Simulation summary

1. HgCaGeSb2 (P-6m2): PET-OMAD-S (machine-learned potential) average volume per atom 29.3 Å³/atom
2. NbHfSr2O6 (P4/mmm): DFT (LDA) DOS near EF (about ±0.2 eV) 0.237 states/eV per atom
3. Ge2Sb2Te5 (Cm), under biaxial strain of -1% in the (001) plane: MACE-MPA-0 (machine-learned potential) elastic strain energy 1.417 meV/atom, mean in-plane normal stress in the tension-positive convention -0.704 GPa
4. SbP, two-dimensional crystal, in-plane strain: +1.5%, biaxial: DFT (LDA) calculated electronic band gap 0.37 eV
5. PdCuNa4F8 (P-1), under biaxial strain of +1.6% in the (100) plane: vdW-DF-cx net magnetization 0.07 μ_B/atom
6. NbW2PdSi5 (Cm): rev-vdW-DF2 E_f -0.17 eV atom⁻¹
7. ordered Cd0.5Zn0.5O (P3m1), biaxially strained by -2.25% in the (0001) plane, cell otherwise fixed: DFT-HSE06 calculated direct band gap 1.465 eV
8. Ti3Nb2N5 (Immm), lattice fixed to that of Hf2Ti3N5: DFT-PBEsol DOS near EF (about ±0.2 eV) 0.476 states/eV per atom
9. ordered Cd0.875Zn0.125Se (P3m1): PW91 (remark: doubtful: it includes the strain energy of another functional's geometry) E_f -0.62 eV atom⁻¹
10. In2GaP2Bi (P3m1): DFT-r2SCAN E_f -0.24 eV atom⁻¹
11. TlErSe2 (R-3m): MACE-MPA-0 (machine-learned potential) average volume per atom 29.2 Å³/atom
12. GaInZnTe4 (C2), under biaxial strain of +3% in the (001) plane: WC average volume per atom 32.3 Å³/atom
13. Ag3Ti (Pm-3m): SevenNet-0 (machine-learned potential) average volume per atom 17.6 Å³/atom
14. La2GaAlO6 (R-3): DFT-PBEsol average volume per atom 11.2 Å³/atom
15. GaInNAs (Cm): DFT (LDA) Voigt–Reuss–Hill shear modulus 29.27 GPa, VRH-averaged elastic modulus E 78.04 GPa, Hill-averaged Poisson ratio 0.333, polycrystalline longitudinal sound velocity 4.493 km s⁻¹, polycrystalline shear wave velocity 2.247 km s⁻¹, θD from the mean sound velocity 278.4 K
16. MoHfLi2O6 (C2): DFT-PBE shortest Hf–neighbor distance in the first coordination shell 2.038 Å, longest Hf–neighbour distance in the first coordination sphere 2.121 Å
17. ordered Cd0.25Zn0.75S0.625Se0.375 (P3m1), under biaxial strain of +1.5% in the (11-20) plane: DFT-PBEsol average volume per atom 22.1 Å³/atom
18. Ti2CaO4 (Cmcm): DFT-PBE DOS near EF (about ±0.4 eV) 0.415 states/eV per atom
19. Ni2IrCoSi8 (R-3m), uniaxially strained by +2% along [0001]: DFT-r2SCAN (remark: doubtful: it includes the strain energy of another functional's geometry) elastic strain energy 3.829 meV/atom
20. ordered In0.5Ga0.5S, two-dimensional crystal, in-plane strain: +2%, biaxial: DFT-PBE electron effective mass m* 0.21 m₀
21. MgZnO2 (Pc): DFT-PBEsol (remark: without LO-TO splitting) ω_max(Γ) 552 cm⁻¹
22. MgCd2ZnS4 (P3m1): DFT-PBEsol E_f -0.85 eV atom⁻¹
23. Ta2CN (C2/m): TPSS (remark: doubtful: it includes the strain energy of another functional's geometry) E_f -0.85 eV atom⁻¹
24. ordered Mg0.375Cd0.125Zn0.5O (Pm), +3% shear, axes [001] and [010]: DFT-PBE hole effective mass (harmonic mean over directions) 0.724 m₀, elastic strain energy 1.384 meV/atom, shear stress τ 1.166 GPa